DFT results

| crystal | symmetry | case | method | remark | result |
|---|---|---|---|---|---|
| tetragonal Fe2PtNi3(110) surface | P4/mmm | 5.4 Å thin film | DFT-PBEsol | - | net magnetization 1.4 Bohr magnetons per atom |
| orthorhombic MgAg2(001) surface | Immm | 4.4 Å thin film | PBE+SOC | - | DOS near EF (about ±0.2 eV) 0.359 states/eV per atom |
| Li | Im-3m | La substituting for Li, 1 in 54 | DFT-PBE | - | lattice parameter a 3.453 Å; ⟨d⟩ from the doped site to its 8 NNs 3.263 Å; atomic volume change ΔΩ/Ω0 1.873 % |
| orthorhombic Hf3Ti3N4O6 | Amm2 | Hf(Ti)^{0} center (next to 3 N and 3 O), 48-atom simulation cell, with respect to the elemental phases | DFT-r2SCAN | doubtful | formation enthalpy -1.1 eV |
| trigonal TaW3S6Te2 | P3m1 | - | vdW-DF | doubtful | DOS near EF (about ±0.4 eV) 0.260 states/eV per atom |
| Ni2GeSi | Pmc21 | (010) surface, 5.6 Å film | DFT-PBEsol | - | mean nearest-neighbor separation 2.260 Å; geometric slab thickness excluding atomic radii 4.154 Å; minimum distance between any two atoms 2.218 Å |
| PtCu | - | slab model of the (11-20) surface, roughly 10 Å in thickness, corresponding to a {110} face of the cubic parent | DFT-PBE | - | WF 4.9 eV |
| orthorhombic TiTaSi4 | F222 | Ta(Ti)^{0} center, 36 atoms per supercell | DFT-PBE | - | mean outward relaxation of the nearest neighbours around the defect 0.016 Å; largest host-atom relaxation distance 0.043 Å |
| triclinic Hf2ZrTiO8 | P1 | - | DFT-PBE | - | E_mix (ref. HfZrO4 and HfTiO4, both Pc) 11.25 meV atom⁻¹ |
| monoclinic BiSbSeTe2 | Cm | - | DFT-PBE | - | theoretical smallest valence-to-conduction band gap at the same k-point 0.369 eV |
| cubic HfPdAl(110) surface | F-43m | 8.7 Å thin film | DFT-PBEsol | - | mean nearest-neighbor separation 2.560 Å; geometric slab thickness excluding atomic radii 6.312 Å; minimum distance between any two atoms 2.529 Å |
| orthorhombic GeScBiSe2Te2 | Pmm2 | - | MACE-MPA-0 (machine-learned potential) | - | highest zone-center phonon frequency of the computed cell 218.9 1/cm |